DFT results

[DFT-r2SCAN] GaAs (F-43m), ordered alloy with Y substituting for 1 of 8 Ga atoms, F-43m Ga7YAs8 cell, zero net charge, [111] tensile loading, transverse and shear stresses relaxed: distance between the Ga-As neighbours that the load stretches most (at 12.5% tensile strain) = 2.963 Å, distance between the Ga-As neighbours that the load stretches most (at 13.8% tensile strain) = 3.069 Å, distance between the Ga-As neighbours that the load stretches most (at 15% tensile strain) = 3.256 Å